Simulation summary

BLYP run on Ti4SnBiN2 in P-6m2, neutral Bi vacancy, 32-atom cell finished: average DOS within approximately ±0.4 eV of the Fermi level = 0.665 states/eV per atom